Simulation summary

MoSi2-type Ti2Pd, (001) slab, outermost layer a half layer of Pd, subsurface Ti by r2SCAN meta-GGA => E_vac − EF 4.15 eV
B2 TiRh, (100) slab, outermost layer a half layer of Ti, subsurface Rh by r2SCAN meta-GGA => E_vac − EF 3.37 eV
SrRhSi2 in P21/m, no. 11, (100) slab, outermost layer Sr, subsurface Si by r2SCAN meta-GGA => E_vac − EF 2.28 eV
Nb4RhPt3 in C2/m, no. 12, (20-1) slab, outermost layer Nb, subsurface Pt, Nb and Rh by r2SCAN meta-GGA => E_vac − EF 3.86 eV
Y6C2PSe3 in C2/m, no. 12, (001) slab, outermost layer a half layer of P, subsurface Y by r2SCAN meta-GGA => E_vac − EF 4.12 eV
monoclinic LaPt2Ge2 in P21/c, no. 14, (001) slab, outermost layer Pt, subsurface LaPtGe by r2SCAN meta-GGA => E_vac − EF 4.07 eV
BaCuN in C2/c, no. 15, (001) slab, outermost layer a half layer of Ba, subsurface Ba and N by r2SCAN meta-GGA => E_vac − EF 2.02 eV
TiMo2AlC2 MAX phase, (10-11) slab, outermost layer Al (out of AlC), subsurface Mo, Mo, C (out of AlC), Ti, C, AlC and Mo by r2SCAN meta-GGA => E_vac − EF 4.15 eV
LaRhGe3 in I4mm, no. 107, (101) slab, outermost layer Ge, subsurface Ge and Rh by r2SCAN meta-GGA => E_vac − EF 4.74 eV
T2-phase Ta5GeB2, (001) slab, outermost layer 2 Ta, subsurface TaB2 by r2SCAN meta-GGA => E_vac − EF 4.41 eV
cubic Laves phase SrIr2, (100) slab, outermost layer a half layer of Ir, subsurface Sr by r2SCAN meta-GGA => E_vac − EF 3.27 eV
Y5Ir3 in P63/mcm, no. 193, (10-10) slab, outermost layer YIr, subsurface Y by r2SCAN meta-GGA => E_vac − EF 3.09 eV
BaMnSb2 in I4/mmm, no. 139, (001) slab, outermost layer Ba, subsurface Sb by r2SCAN+rVV10 => E_vac − EF 2.76 eV
Sr5Al2As6 in Pbam, no. 55, (041) slab, outermost layer Al, subsurface As by r2SCAN+rVV10 => E_vac − EF 3.82 eV
YMn8Fe4 in Cm, (100) surface, ending in Mn over Mn and 4 Fe by r2SCAN meta-GGA => E_vac − EF 4.24 eV
Dy3Fe2Si3 in Cmcm, no. 63, (021) slab, outermost layer Si, subsurface DyFe by r2SCAN meta-GGA => E_vac − EF 2.57 eV
Ba13Bi11O36 in P-1, no. 2, (-121) slab, outermost layer O, subsurface Ba12O10 by r2SCAN meta-GGA => E_vac − EF 2.59 eV
Y6C3S2 in C2/m, no. 12, (001) slab, outermost layer 3 Y, subsurface 3 C by r2SCAN meta-GGA => E_vac − EF 3.61 eV
tetragonal dichromium boride, (100) slab, outermost layer a half layer of B, subsurface Cr by r2SCAN meta-GGA => E_vac − EF 4.65 eV [measured: Cr2B (phase not stated): work function 2.58 eV (298 K)]
fluorite-type PtAl2 in Fm-3m, (110) surface, ending in PtAl2 over PtAl2 by r2SCAN meta-GGA => E_vac − EF 4.58 eV
Pd4Se in P-421c, no. 114, (100) slab, outermost layer a half layer of Se, subsurface Pd by r2SCAN meta-GGA => E_vac − EF 4.95 eV
Ti3NbO8 in P2/m, no. 10, (10-2) slab, outermost layer O, subsurface O and Ti3NbO4 by r2SCAN+U => E_vac − EF 4.73 eV
Ca2Mg2In2N in I41/amd, (001) surface, ending in Mg over In by r2SCAN meta-GGA => E_vac − EF 3.88 eV
YPdGe in Imm2, no. 44, (010) slab, outermost layer Pd, subsurface Ge by r2SCAN meta-GGA => E_vac − EF 4.79 eV
LaPt in Cmcm, no. 63, (001) slab, outermost layer a half layer of LaPt, subsurface LaPt by r2SCAN meta-GGA => E_vac − EF 2.78 eV
MoCr2C in Cmcm, no. 63, (010) slab, outermost layer C, subsurface 2 Cr by r2SCAN meta-GGA => E_vac − EF 4.72 eV
Fe3B4 in Immm, (011) surface, ending in half a plane of Fe over B by r2SCAN meta-GGA => E_vac − EF 4.85 eV
Ca4IrGa3 in Pmm2, no. 25, (100) slab, outermost layer Ca2Ga2, subsurface Ca2IrGa by r2SCAN meta-GGA => E_vac − EF 3.08 eV
LaPdAl2 in Cmcm, no. 63, (001) slab, outermost layer Al, subsurface LaPd by r2SCAN meta-GGA => E_vac − EF 3.89 eV
α-yttrium, (0001) slab, outermost layer Y, subsurface Y by r2SCAN meta-GGA => E_vac − EF 3.53 eV [measured: Y (hcp, P63/mmc): work function 3.1 eV (polycrystal)]
CePt4In in F-43m, (111) surface, ending in 3 Pt over In by r2SCAN meta-GGA => E_vac − EF 4.64 eV
Mo4CrSi3 in I4/mcm, no. 140, (110) slab, outermost layer 2 Mo, subsurface Si by r2SCAN meta-GGA => E_vac − EF 4.37 eV